Task: estimate the r2SCAN shifted to the HSE06 gap result for tetragonal PmTb4N5 (I4/m) (remark: 4f levels left out).
Answer: calculated onset–gap separation (E_onset − E_gap) 0.28 eV, lowest photon energy with direct absorption coefficient α_dir ≥ 10 μm⁻¹ 1.13 eV, 589 nm absorption coefficient due to k-conserving transitions 22 per μm and ideal PCE at 0.5 μm absorber thickness (direct transitions only) 20.1 %

Q: What does r2SCAN+rVV10 give for monoclinic La4RuSe2S (P2/m)?
A: The V/N is 27.4 A^3/atom.

Q: What does r²SCAN give for monoclinic Rh2Pd5Pt5 (C2/m)?
A: The magnitude of the Rh spin magnetic moment with spin-orbit coupling is 1.10 Bohr magnetons and the net spin magnetic moment including spin–orbit interaction is 5.29 μB per formula unit.

Task: estimate the r2SCAN+rVV10 result for ScTi4Te8 (R-3m).
Answer: scandium 3d density of states at the Fermi energy per eV per scandium atom 0.19, titanium 3d density of states at the Fermi energy per eV per titanium atom 1.10, tellurium 5s density of states at the Fermi energy per eV per tellurium atom 0.005 and tellurium 5p density of states at the Fermi energy per eV per tellurium atom 0.088

Q: What does r²SCAN give for orthorhombic Mn5Al (Cmmm)?
A: The ρλ along the worst axis is 14.8 ×10⁻¹⁶ Ω m².

Q: What does r²SCAN give for monoclinic KSr2IO6 (P2_1/c)?
A: The r2SCAN gap without SOC is 3.52 eV.

Q: What does r²SCAN give for rhombohedral CaZn2TeO6 (R3)?
A: The Pugh ratio (K/G) is 2.44, the longitudinal sound velocity is 6.18 km/s, the S-wave velocity VS is 3.18 km/s, the average sound velocity is 3.56 km/s, the θD is 465 K and the κL,min is 1.3 W/mK.

Task: estimate the r²SCAN result for Ca2PtGa (P21/m).
Answer: single-crystal elastic constant C11 84.1 GPa, single-crystal elastic constant C12 43.1 GPa, single-crystal elastic constant C13 32.4 GPa, single-crystal elastic constant C22 74.9 GPa, single-crystal elastic constant C23 38.6 GPa and single-crystal elastic constant C33 68.0 GPa